Calculated properties

Calculations on the reaction Mg-O-H* + SiMe3(NMe2) → Mg-O-SiMe3* + HNMe2 (next cycle's ligand exchange; following O-H* + MgCp2 → O-Mg(C5H5)* + CpH and then O-Mg(C5H5)* + H2O → O-Mg(OH)* + CpH; the grafted Mg is bonded to two O and one OH of the surface) on low-cristobalite SiO$_2$(101) carrying 4.9 single (Q³) SiOH groups per 100 Å² (1.63 nm² cell) with HSE06-D3(BJ)//r²SCAN+rVV10 with a ωB97M-V cluster correction (remark: r2SCAN+rVV10 missed its lab check on barriers; a higher saddle may lie on the way; other bonds change too; the reference surface relaxed to a lower form; the saddle covers only part of the step; the starting fragment isn't quite the equation's) yield an E$_a$,rev (from adsorbed products) of 1.12 eV and an overall E$_a$ (max. rise from any state to a later state, incl. desorption) of 0.87 eV.
Calculations on Mg on Al's site next to a vacancy of Al in alpha-Al2O3 in R-3c (in its lowest form at each charge) with DD-r²SCAN (remark: the pair may not be bound; the supercell may bias an open shell's anisotropy; not checked against measurements) yield a lowest principal value of the elastic dipole tensor for q = -2, E$_F$ = E$_{VBM}$ (positive = expansive) of 10.2 eV, an elastic dipole tensor, middle principal component, q = -2, E$_F$ at VBM, positive if the defect expands the lattice of 18.4 eV and a largest principal value of the elastic dipole tensor in charge state -2 with the Fermi level at the VBM (positive for lattice expansion) of 22.4 eV.
With r²SCAN+rVV10, we obtain for the etch step (*Si)2(*SiH)Si• + SF4(g) → (*Si)2(*SiH)SiF + SF3(g) (the dangling bond taking F from SF4) on H/Si(100)-(2×1) with H-Si-Si-H dimers (1.18 nm² cell) a Δμ$_z$ per cell (TS − initial surface, z pointing out of the surface) of -0.39 e Å, a q$_{Hirshfeld}$(reacting Si, TS) of 0.10 e, a q$_{Hirshfeld}$(reacting S, TS) of 0.42 e and a q$_{Hirshfeld}$(reacting F, TS) of -0.16 e.
Calculations on Hg on Ti's site in tetragonal SrTiO3 in I4/mcm (net spin 0 μB at charge +2 and 1 μB at charge +1) with r²SCAN + one-dimensional multiphonon theory with HSE06 coupling (remark: one charge is never the lowest (negative U); depends on the cell's size; may include a distortion of the host itself; other routes probably dominate; such values missed their lab check badly, and real capture can be far faster) yield an electron capture cross-section σ$_n$ at 300 K via direct multiphonon emission, defect charge q = +2 before capture of 1.9e-16 cm² and a direct non-radiative multiphonon capture cross-section for holes at 300 K, defect initially in charge state +1 of 5.5e-18 cm².
With PBEsol, we obtain for YCoSi$_2$ in No. 63 (remark: not checked against measurements) an a-axis Drude plasma energy squared of 24.3 eV², a square of the intraband plasma energy along the b axis of 7.85 eV² and a c-axis Drude plasma energy squared of 32.4 eV².
Calculations on an O atom (bonded to 2 In and 2 Zn; 3.07 Å from the defect) at interstitial H (charge +1; as a hydroxyl; nearest metals Ga at 2.6 Å, Zn at 2.6 Å, In at 2.7 Å, In at 2.7 Å and In at 2.7 Å) in amorphous In-Ga-Zn-O (In:Ga:Zn = 2:3:1) with r2SCAN (remark: not checked against measurements; a learned potential made the glass; the structure isn't a minimum in HSE06; includes a lasting rearrangement of the glass; without the cell's charged background, about 0.2 eV higher per unit of positive charge; with the core hole its sign may differ) yield an initial-state oxygen 1s core-electron binding energy minus its mean value in the film without defects of -0.37 eV and an initial-state O 1s core-level binding energy shift relative to the same atom in the defect-free structure of -0.08 eV.
Calculations on an N atom (in H3NSi3; bonded to 3 Si, and to Pt of the surface) of reacted trisilylamine (split into H3NSi3 (on Pt) and 6 × H (on Pt)) on bare Pt(111) slab (coverage 0.94 per nm²) with RPBE ΔSCF on r²SCAN+rVV10 geometries (remark: not checked against measurements; other products may be lower) yield an E$_B$(N 1s) + Φ(adsorbate-free surface) − E$_B$(N 1s of N bonded to 3 Si in gas-phase SiH$_3$(NSi$_2$H$_6$)) of -1.22 eV.
Calculations on the gas-phase reaction TaCl4(NHMe) → TaHCl4 + HN=CH2 with PBE0-D3(BJ) (remark: not checked against measurements; the saddle lies below the separated products) yield a molar entropy of activation for one step at 298 K and 1 bar of -10 J/(mol K).
Calculations on the aqueous conversion of [Co(NH3)3(H2O)3]²⁺ (octahedral, quartet) to [Co(NH3)3(H2O)3]²⁺ (octahedral, doublet) with ωB97M-V/SMD//B3LYP-D4 with 12 explicit outer waters and a learned potential's vibrations (remark: not checked against measurements; unsure by about 10 kJ/mol) yield a ΔG° at 25 °C of 35.0 kJ/mol.
With r²SCAN with semicore states, we obtain for a Zn atom (bonded to 4 O at 1.93 to 2.14 Å) in amorphous Ga-Zn-O with Ga:Zn = 1:5 (defect-free, quenched sample 5) (remark: such values missed their lab check; a learned potential made the glass) a ⁶⁷Zn NMR quadrupolar coupling parameter C_Q of 22.6 MHz.
With r²SCAN+rVV10, we obtain for O-vacancy defect near the interface of an amorphous La$_2$O$_3$ film on amorphous SiO$_2$ (5.9 Å into the amorphous SiO2 from interface 1, total charge 0, reaction: Si-Si + HF → Si-F + H-Si) (remark: one path at one site in one model; an end point may not be fully relaxed; not checked against measurements) a forward reaction barrier of 0.95 eV, a reverse barrier of 2.79 eV and a ΔE$_{rxn}$ of -1.84 eV.
With r²SCAN ΔSCF, we obtain for Sb on Ge's site next to a vacancy of Ge in rutile GeO2 in P42/mnm (charge -3, atom: O with 2 Ge at 1.75 to 1.76 Å, 2.0 Å from the defect) (remark: such values missed their lab check) an O 1s core-level binding energy shift from the defect-free crystal of -2.64 eV, an O 1s BE shift due to initial-state effects, relative to the perfect lattice of -2.84 eV and a final-state relaxation contribution to the O 1s BE shift from the perfect-lattice value of 0.20 eV.
Calculations on Ir on Al's site in wurtzite AlN in P63mc (charge -2, spin 1, about C3v symmetry, nucleus: Ir with 4 N at 2.03 to 2.25 Å, part of the defect and with the most spin) with PBEsol on HSE06 geometries yield a spin-up minus spin-down electron count in the atom's Voronoi cell of 1.169 electrons.
With binary-encounter-Bethe (BEB) theory on G0W0 levels//ωB97X-D3(BJ), we obtain for gaseous Mo(PF3)3 (name: tris(trifluorophosphine)molybdenum) (remark: not checked against measurements) a total cross section for ionization by electron impact at 10 eV of 0.536 Å², a total cross section for ionization by electron impact at 12 eV of 1.41 Å², a total cross section for ionization by electron impact at 15 eV of 2.85 Å², a total cross section for ionization by electron impact at 20 eV of 6.46 Å², a total cross section for ionization by electron impact at 30 eV of 13.6 Å² and a total cross section for ionization by electron impact at 50 eV of 20.7 Å².
With HSE06 on r²SCAN geometries, we obtain for interstitial Ag at the perfect screw dislocation in CdTe in F-43m (Burgers vector 1/2⟨110⟩, line along ⟨110⟩, core structure: shuffle set, in the middle of a six-membered ring, one defect per 18.5 Å of line) (remark: the same calculation in r2SCAN missed its lab check in Si; the core shifts or is rebuilt, so it depends on the defects' spacing) a defect–dislocation binding energy for q = +1, positive for attraction of 0.67 eV.
With r2SCAN, we obtain for Pt on In's site in InAlP2 in P-4m2 a Bader charge of the Pt atom in charge state +2 of -0.22 e, a Bader charge of the Pt atom in charge state +1 of -0.24 e, a Bader charge of the Pt atom in charge state 0 of -0.25 e and a Bader charge of the Pt atom in charge state -2 of -0.38 e.
Calculations on the ligand transfer F* + NbCl5 → Cl* + NbFCl4, which hands Cl to a top Al atom (originally bonded to 4 F and 2 O) on amorphous AlOF (1.39 nm² cell) with HSE06-D3(BJ)//r²SCAN+rVV10 (remark: r2SCAN+rVV10 missed its lab check on barriers; a higher saddle may lie on the way; a lower path may exist; one site of one small amorphous model; the barrier may be largely the molecule's release from another site; the starting site has a lower form) yield an activation barrier relative to the adsorbed state of 1.45 eV, a transition state energy with respect to the separated reactants of -0.20 eV, an E$_a$,rev (from the adsorbed products) of 0.09 eV and an overall activation barrier including product desorption (maximum energy increase from any state to a subsequent one) of 1.70 eV.
Calculations on a free-standing wire, 0.76 nm across and running along [2$\bar{1}$$\bar{1}$0], of Pt$_2$Al$_3$ in No. 164 (12 atoms per repeat, as Al7Pt5, 300 K, current along the wire) with PBEsol + non-self-consistent spin-orbit coupling on rescaled r²SCAN geometries (remark: not checked against measurements) yield a ballistic Landauer conductance of 3.27 G₀, a ballistic conductance per unit cross-sectional area of 0.560 ×10¹⁵ S/m², a specific ballistic conductance (G/A) divided by its bulk value of 1.17 and a σ/σ$_{bulk}$ (same constant τ) of 0.715.
Calculations on an ordered monolayer of the thiol C11H25NS (R-SH → RS* + H*, R = 11-aminoundecyl, H* on a surface anion) on unmodified WO$_3$(001) in the monoclinic phase with BEEF-vdW on rev-vdW-DF2 geometries (remark: not checked against measurements; a small difference, which magnifies errors; at one density or more, protons moved, so the layer isn't quite the equation's product) yield a grafting energy per additional molecule between grafting densities of 1.84 and 3.69 nm⁻² (negative = favourable) of -1.3 eV.
Calculations on the recoil ejection of HfF from the surface of hydroxylated monoclinic HfO2(001), with 7.6 bridging OH per nm², then modified (OH replaced by F: 5.7 per nm²) (kick along the outward normal to the group HfF as a whole with ligands that it shared with its neighbours, which has 4 Hf-O, 1 Hf-F and 1 F-Hf bonds to the surface and whose Hf lies 1.16 Å below the highest atom, 1.06 nm² cell at 0 K) with PBEsol on r²SCAN geometries (remark: not checked against measurements) yield a ΔE for removal of neutral HfF to infinity (all atoms frozen) of 20.68 eV.
With rev-vdW-DF2, we obtain for subsurface interstitial N under the Si/Ti-terminated C54-TiSi$_2$(131) surface (axes a < b < c, the most weakly bound atom of an adsorbed layer of 5.4 N atoms/nm² (4 per cell), with the others left on the surface, most stable site up to 2.15 Å deep) (remark: metastable, as a structure with a displaced host atom lies lower) a vertical position of N above the clean surface's outermost atoms of -1.40 angstrom, a shortest N–Si distance of 1.77 angstrom, a shortest N–Ti distance of 2.00 angstrom, a distance from N to its nearest N neighbor in the adlayer of 2.88 angstrom and a QTAIM charge of N of -2.05 e.
Calculations on single-layer GaSe stacked on polar single-layer CuBiP$_2$Se$_6$ (√3×√3 on 1×1 cells, rotated by 30°, the polar layer strained to fit, the polar layer's dipole towards GaSe, which lies on its side with the Cu) with rev-vdW-DF2 (remark: not checked against measurements) yield an E$_v$ vs. top-surface vacuum level of -5.681 eV and a CBM energy referenced to the top-surface vacuum level of -4.536 eV.
With rev-vdW-DF2//r²SCAN+rVV10, we obtain for the reaction Hf(DME)* + 4 F* → Hf vacancy + HfF4(DME)(g) (DME = 1,2-dimethoxyethane) at a top Hf atom (originally bonded to 6 F; already out on the surface, 6.3 Å from its lattice site) on fluorinated monoclinic HfO2(-111), with 18.3 F per nm² (in a rebuilt form of the surface, 1.31 nm² cell) (remark: not checked against measurements; includes a rearrangement of the surface; the surface has many rebuilt forms, and lower ones may exist; the surface is metastable, as it has a lower form) an etch product desorption energy of 2.88 eV.
Calculations on a C atom (in C8H24N4Ta; bonded to 3 H and N; one of 8 alike) of the adsorbed product of the step O-H* + Ta(NMe2)5 → O-Ta(NMe2)4* + HNMe2 on hydroxylated monoclinic ZrO2(001), with 7.5 bridging OH per nm² (coverage 0.93 per nm²) with PBEsol ΔSCF on r²SCAN+rVV10 geometries (remark: its lab check passed, but had no case like this; the product may have lower forms) yield a C 1s core ionization energy (relative to the vacuum level of the surface with no adsorbate, calibrated using one experimental peak) of 290.25 eV.
With r²SCAN ΔSCF, we obtain for a Ga atom (neighbours O at 1.83, 1.87 and 1.95 Å; H at 1.53 Å; nearest metal Zn at 2.78 Å; 1.53 Å from the defect) at an O vacancy with one H 3.1 Å away (charge -1; as H on metal; the missing O was bonded to 1 Ga and 2 Zn; the metals nearest to the vacant site are Zn at 1.6 Å, Ga at 1.6 Å, Zn at 2.2 Å, Zn at 2.6 Å and In at 3.3 Å) in amorphous In-Ga-Zn-O (In:Ga:Zn = 2:1:1) (remark: not checked against measurements; a learned potential made the glass; the structure isn't a minimum in HSE06; it may ionize in a larger cell; metals trap two of the electrons, and in HSE06 such forms are almost never as stable as charge +1; without the cell's charged background, about 0.2 eV higher per unit of positive charge) a Ga 2p binding energy relative to the average for gallium in the defect-free film of 0.22 eV.
With HSE06-D3(BJ)//r²SCAN+rVV10 with a ωB97M-V cluster correction, we obtain for the etch step (*N)SiF3 + Cl2(g) → *NCl + SiClF3(g) (Cl2 breaking the last Si-N back bond; once the site has reacted with 2 HF; the site also has a dative bond) on β-Si$_3$N$_4$(0001) with NH$_2$ and NH coverages of 6.0 and 6.0 nm⁻² (1.50 nm² cell) (remark: not checked against measurements; the reference surface relaxed to a lower form) a binding energy of the reactant to the surface (negative if bound) of -0.37 eV.
With optB86b-vdW on r²SCAN geometries, we obtain for a substitutional vanadium atom in Re in No. 194 (remark: not checked against measurements) a solution energy of V relative to bulk V of 0.31 eV.
Calculations on an extra Nb atom in amorphous Ru46W28N26 (relaxed from the largest voids, mean over sites) with RPBE on r²SCAN geometries (remark: the same calculation in r2SCAN missed its lab check; a learned potential made the glass; the glass settled further at some sites; single hops understate the barrier to diffusion) yield a migration barrier of the lowest-energy single hop, relative to its starting site of 1.21 eV.
Calculations on cleavage of oxygen from surface-bound MoOI$_2$, with MoI$_2$ and O both staying adsorbed, on Mo$_5$Si$_3$(110) terminated by silicon with RPBE//rev-vdW-DF2 (remark: the saddle has no imaginary mode on a rigid slab) yield an activation energy (E$_a$) relative to the adsorbed reactant state of 0.08 eV.
Calculations on the reaction Si-N + H2 → Si-H + H-N of one molecule with one Si-N bond in a-Hf$_2$Si$_2$O$_5$N$_2$ (at one 1.71 Å bond picked for a low transition state, with the attacked Si bonded to 2 O and 2 N, and the leaving N to 1 Si and 3 Hf at angles of 84°, 123° and 134° to the bond) with PBE0-D3(BJ) on r²SCAN+rVV10 geometries (remark: barely checked against measurements; a learned potential made the glass; other bonds change too; probably about 0.2 eV too low, to judge by coupled cluster on molecules; the search is unsure in glasses with a metal; the attacked bond doesn't fully break; a higher saddle may lie on the way) yield a transition state energy E$_{TS}$ (referenced to the free gas and pristine glass) of 1.24 eV and a barrier height from the molecule's lowest-energy configuration adjacent to the bond of 1.22 eV.
With LAK on r²SCAN geometries, we obtain for a Ga atom (bonded to 4 O; 3.73 Å from the defect) at interstitial H (charge -1; as a hydroxyl; nearest metals In at 2.5 Å, Ga at 2.7 Å, In at 2.8 Å, In at 2.8 Å and In at 3.1 Å) in amorphous In-Ga-O with In:Ga = 3:1 (remark: such values missed their lab check; a learned potential made the glass; metals trap two of the electrons, and in HSE06 such forms are almost never as stable as charge +1) a ⁷¹Ga quadrupolar coupling constant C_Q of -12.2 MHz.
Calculations on an O vacancy with 2 N in place of 2 O beside it near the interface of SiO2 on the polar faces of GaN (0.7 Å into the amorphous SiO2 from interface 1, the Ga face, (0001), of GaN against SiO2) with HSE06 (remark: one site in one model; involves a charge at which two N have bonded as N2 or its anion; includes a wider rearrangement of the stack; its depth differs with its charge; this method missed its lab check) yield a trap energy E$_T$ − E$_V$ for the +4/+3 transition, with respect to the GaN valence band of 0.23 eV.